Calculated properties

zinc-blende GaAs [F-43m], vacancy of Ga, net spin 1 μB at charge -2 and 0 μB at charge -3 by r2SCAN (remark: such energies were too low in their lab check) => vertical emission energy if radiative (electron capture at charge -2) 0.25 eV, vertical photoionization energy (hole release from charge -2) 0.71 eV
β-silicon nitride, iron replacing silicon, total magnetic moment 4 μB for q = 0 and 5 μB for q = -1 by r2SCAN (remark: the spin is unsure; may be a broken-symmetry spin state; such energies were too low in their lab check) => vertical emission energy if radiative (electron capture at charge 0) 3.78 eV, vertical photoionization energy (hole release from charge 0) 1.21 eV
monoclinic gallium oxide, nitrogen replacing oxygen, O site type: 3 × Ga at mean 1.91 Å, spin polarization 1 μB at q = +2 and 0 μB at q = +1, metastable minimum used for q = +1 by HISS (remark: the host also self-traps holes; such values missed their lab check) => vertical emission energy if radiative (hole capture at charge +1) 0.75 eV, vertical photoionization energy (hole release from charge +2) 4.55 eV
monoclinic hafnium oxide, rhenium replacing hafnium, total magnetic moment 1 μB for q = -4 and 0 μB for q = -5 by DD-r²SCAN (remark: an unsure charge correction; the host also self-traps holes; such values missed their lab check) => vertical emission energy if radiative (hole capture at charge -5) 4.81 eV, vertical photoionization energy (hole release from charge -4) 6.47 eV
diamond cubic silicon, substitutional zinc, total magnetic moment 1 μB for q = -1 and 0 μB for q = -2 by HISS (remark: this level is far from its measurements; such values missed their lab check) => vertical emission energy if radiative (electron capture at charge -1) 0.38 eV, vertical photoionization energy (electron release from charge -2) 0.77 eV, vertical emission energy if radiative (hole capture at charge -2) 0.65 eV, vertical photoionization energy (hole release from charge -1) 1.04 eV
monoclinic ZrO2 [P21/c], Re on Zr's site, net spin 1 μB at charge -2 and 0 μB at charge -3 by HISS (remark: one charge is never the lowest (negative U); the spin is unsure; the host also self-traps holes; such values missed their lab check) => vertical emission energy if radiative (hole capture at charge -3) 4.52 eV
4H-silicon carbide, gold at an interstitial site, overall spin moment 0 μB when the defect charge is +1, 1 μB when it is 0, metastable arrangement when it is +1 by HISS (remark: one charge is never the lowest (negative U); such values missed their lab check) => vertical emission energy if radiative (electron capture at charge +1) 0.53 eV, vertical photoionization energy (electron release from charge 0) 2.14 eV, vertical emission energy if radiative (hole capture at charge 0) 1.54 eV, vertical photoionization energy (hole release from charge +1) 3.15 eV
hexagonal lanthanum oxide [P-3m1], manganese replacing lanthanum, total magnetic moment 1 μB for q = +3 and 2 μB for q = +2 by r2SCAN (remark: the spin is unsure; may be a broken-symmetry spin state; one charge would lose its carrier to a band; such energies were too low in their lab check) => vertical emission energy if radiative (electron capture at charge +3) 3.67 eV
α-quartz silica, rhenium replacing silicon, total magnetic moment 1 μB for q = +2 and 2 μB for q = +1 by r2SCAN (remark: such energies were too low in their lab check) => vertical emission energy if radiative (electron capture at charge +2) 4.46 eV, vertical photoionization energy (hole release from charge +2) 2.15 eV
α-gallium nitride, antimony replacing nitrogen, total magnetic moment 1 μB for q = +3 and 2 μB for q = +2 by DD-r²SCAN (remark: the spin is unsure; such values missed their lab check) => vertical emission energy if radiative (electron capture at charge +3) 1.34 eV, vertical photoionization energy (hole release from charge +3) 2.35 eV
monoclinic HZO (HfZrO4) [Pc], platinum replacing hafnium, overall spin moment 1 μB when the defect charge is -1, 0 μB when it is -2, metastable arrangement when it is -1 by HSE06 (remark: the host also self-traps holes; such energies were too low in their lab check) => vertical emission energy if radiative (hole capture at charge -2) 0.96 eV, vertical photoionization energy (hole release from charge -1) 3.35 eV
InGaZnO4 [P2/m], vacancy of Ga next to interstitial H, with its cations ordered, net spin 1 μB at charge -1 and 0 μB at charge -2 by DD-r²SCAN (remark: one charge is never the lowest (negative U); such values missed their lab check) => vertical emission energy if radiative (electron capture at charge -1) 0.82 eV, vertical photoionization energy (electron release from charge -2) 3.17 eV, vertical emission energy if radiative (hole capture at charge -2) 0.91 eV, vertical photoionization energy (hole release from charge -1) 3.26 eV
alpha-alumina [R-3c], rhodium at an interstitial site, total magnetic moment 1 μB for q = +2 and 2 μB for q = +1 by DD-r²SCAN (remark: such values missed their lab check) => vertical emission energy if radiative (electron capture at charge +2) 3.57 eV, vertical photoionization energy (electron release from charge +1) 7.00 eV, vertical emission energy if radiative (hole capture at charge +1) 3.15 eV, vertical photoionization energy (hole release from charge +2) 6.58 eV
wurtzite aluminum nitride [P63mc], hydrogen at an interstitial site, total magnetic moment 1 μB for q = 0 and 0 μB for q = -1 by DD-r²SCAN (remark: one charge is never the lowest (negative U); such values missed their lab check) => vertical emission energy if radiative (electron capture at charge 0) 2.24 eV, vertical photoionization energy (electron release from charge -1) 5.05 eV, vertical emission energy if radiative (hole capture at charge -1) 1.60 eV, vertical photoionization energy (hole release from charge 0) 4.41 eV
zircon-type hafnium silicate, silicon vacancy, overall spin moment 1 μB when the defect charge is -1, 2 μB when it is -2, metastable arrangement when it is -2 by HISS (remark: one charge is never the lowest (negative U); a lower electronic state was found; such values missed their lab check) => vertical emission energy if radiative (electron capture at charge -1) 0.24 eV, vertical photoionization energy (electron release from charge -2) 2.57 eV, vertical emission energy if radiative (hole capture at charge -2) 5.64 eV, vertical photoionization energy (hole release from charge -1) 7.97 eV